Simulation summary

the reaction Ru(tmm)(CO)3* + O* → Ru(CH2C(CH)CH2)(CO)3* + OH* on Ru(0001) precovered with 5.0 O per nm², 1.59 nm² cell, tmm: trimethylenemethane by optB88-vdW//rev-vdW-DF2 (remark: the same calculation in rev-vdW-DF2 missed its lab check on clean surfaces' barriers; the clean surface's cell may differ in width) → transition-state energy relative to that on the clean surface, both referenced to the gas phase 1.27 eV
MoCl5* → MoCl4* + Cl* on Mo(110) precovered with 8.0 Cl/nm², 1.12 nm² cell by optB88-vdW//rev-vdW-DF2 (remark: the same calculation in rev-vdW-DF2 missed its lab check on clean surfaces' barriers; the barrier may be too high, as the path starts above the reactants' lowest state; the layer rearranges into a higher form than its reference, and a lower one may exist; the barrier may be too low, as DFT didn't follow the whole path; the clean surface's value is doubtful; it binds differently on the clean surface) → transition-state energy relative to that on the clean surface, both referenced to the gas phase 5.64 eV
conversion of surface-bound N2H4 to surface-bound NH2NH and one H adatom on Rh(111) with acac preadsorbed at an areal density of 1.3 nm⁻², 1.57 nm² cell, acac: acetylacetonate by rev-vdW-DF2 (remark: this method missed its lab check on clean surfaces' barriers; the clean surface's cell may differ in width) → transition-state energy relative to that on the clean surface, both referenced to the gas phase -0.11 eV
the reaction Ir(EtCp)(chd)* → Ir(cyclo[C(CHCH3)CHCHCHCH])(chd)* + H* on Ir(111) precovered with 7.4 O per nm², 1.61 nm² cell, chd: 1,3-cyclohexadiene by optB88-vdW//rev-vdW-DF2 (remark: the same calculation in rev-vdW-DF2 missed its lab check on clean surfaces' barriers; the barrier may be too high, as the path starts above the reactants' lowest state; it binds differently on the clean surface) → transition-state energy relative to that on the clean surface, both referenced to the gas phase 0.40 eV
reaction Ni(iPr-dad)2* → Ni(CH3CH(CH3)NCHCHNC(CH3)CH3)(iPr-dad)* + H* on Al/Ni-terminated NiAl(110) precovered with 12.2 Al per nm², 1.64 nm² cell, iPr-dad: 1,4-diisopropyl-1,4-diazabutadiene by optB88-vdW//rev-vdW-DF2 (remark: the same calculation in rev-vdW-DF2 missed its lab check on clean surfaces' barriers; it binds differently on the clean surface) → transition-state energy relative to that on the clean surface, both referenced to the gas phase 0.01 eV